Simulation summary

gaseous Cu(nacnac)(N2) (nacnac: N,N'-dimethyl-2,4-pentanediiminato) was studied in PBE0-D3(BJ), where its shortest centre–ligand Cu–N bond length equals 1.807 Å, its maximum centre–ligand Cu–N bond distance equals 1.909 Å, its IAO charge on the central Cu equals 0.80 e and its atoms-in-molecules (AIM) charge of the central Cu atom equals 0.73 e.

An In atom (neighbours O at 2.10, 2.19, 2.23, 2.27, 2.31, 2.49 and 2.62 Å; nearest metal Ga at 3.13 Å; 4.01 Å from the defect) at an O vacancy (charge +1; the missing O was bonded to 2 In and 1 Ga; nearest metals Ga at 2.0 Å, In at 2.1 Å, In at 2.2 Å, Ga at 3.7 Å and In at 3.7 Å) in amorphous In-Ga oxide (In:Ga = 1:1) was studied in r²SCAN (remark: not checked against measurements; a learned potential made the glass; this method's Ga and In couplings were 30 to 70% too small in two measured radicals; the isotropic part lacks core polarization; this form is never the stable one in HSE06), where its ¹¹⁵In isotropic hyperfine coupling constant equals 100 MHz, its smallest-magnitude principal value of the ¹¹⁵In hyperfine tensor equals 100 MHz, its ¹¹⁵In HFCC (intermediate-magnitude principal component) equals 100 MHz and its ¹¹⁵In A-tensor principal value (largest by absolute value) equals 102 MHz.

Within rev-vdW-DF2, the reaction SiF4* → SiF3* + F* on Si-terminated CoSi2(111) (remark: this method missed its lab check) is found to have an activation energy from the adsorbed reactant of 1.04 eV and an Ea,app (from the gas-phase reactant) of 0.84 eV.

the HF/monoclinic HfO2(-111) adsorption system, bare surface (coverage 0.76 per nm², reacted: split into F (on Hf) and H (on O), 1 F-H bond opened) was studied in rev-vdW-DF2//r2SCAN+rVV10 (remark: not checked against measurements), where its reactive adsorption energy from the gas (negative if exothermic) equals -1.96 eV.

Within B3LYP-D4/C-PCM with no outer waters, aqueous [SbCl3(OH)]⁻ (seesaw, singlet) is found to have a bond length r(O-H) at the H bearing the most positive charge of 0.974 Å, a vibrational ZPE of 40.4 kJ mol⁻¹ and a CN_Sb of 4.

Within PBEsol + transition-state theory with r2SCAN vibrations, Al2Ti [Cmmm, no. 65] (0.2 atomic percent excess aluminum, in the setting with a shorter than b) (remark: the same calculation in r2SCAN missed its lab check on diffusion in compounds; a lower path may exist) is found to have an Arrhenius activation energy of the a-axis net-transport diffusion coefficient (not the tracer one) of Ti at 300 °C of 2.91 eV, a log10 D_Ti (cm²/s) at 100 °C, ∥ a, net transport, not tracer of -42.4, a log10 D_Ti (cm²/s) at 300 °C, ∥ a, net transport, not tracer of -28.9 and a log10 D_Ti (cm²/s) at 400 °C, ∥ a, net transport, not tracer of -25.1.

Within r2SCAN+rVV10, BCl3/β-Si3N4(0001) with 6.0 OH and 6.0 NH per nm² (molecularly adsorbed at 0.67 per nm²) (remark: not checked against measurements; the surface is metastable, as it has a lower form; a bond of the surface opens) is found to have an adsorption energy E_ads (negative = exothermic) of -1.13 eV.

Bromine incorporated on the oxygen sublattice (BrO) in rutile GeO2 was studied in r2SCAN with HSE06 band edges (remark: a further charge may be stable; this method missed its lab check), where its highest thermodynamically stable charge state equals 1 e and its minimum stable charge state equals 0.00 e.

An ordered monolayer of the phosphonic acid C12H27O3P (R-PO(OH)2 → RPO3H* + ½ H2, R = dodecyl) on clean Cu(111) single-crystal surface was studied in rev-vdW-DF2 (remark: this kind of calculation missed its lab check), where its optimal packing density among 3.64, 4.55 and 5.21 (lowest energy per molecule) equals 4.55 molecules/nm².

An O atom (bonded to 3 In and 1 Zn; 3.85 Å from the defect) at interstitial H (charge -1; as a hydroxyl; nearest metals Ga at 2.3 Å, Zn at 2.6 Å, Ga at 2.7 Å, Ga at 3.0 Å and In at 3.6 Å) in a-InGaZnO4 at a low density of 5.24 g/cm³ was studied in LAK on r2SCAN geometries (remark: such values missed their lab check; a learned potential made the glass; metals trap two of the electrons, and in HSE06 such forms are almost never as stable as charge +1), where its ¹⁷O QCC (C_Q) equals 3.86 MHz.

Within binary-encounter-Bethe (BEB) theory on Hartree-Fock orbitals with an ωB97M-V threshold, gaseous SiCl4(NHMe2) (name: tetrachloro(dimethylamine)silicon) (remark: not checked against measurements) is found to have a maximum total electron ionization cross section σ_max of 22.5 Å² and an electron impact energy at maximum σ_ion of 72 eV.

the gas-phase dissociative ionization e⁻ + AgCl(N2) → AgCl⁺ + N2 + 2 e⁻ was studied in CCSD(T)//ωB97X-D3(BJ) (remark: not checked against measurements), where its thermodynamic threshold (T = 0 K) equals 10.47 eV.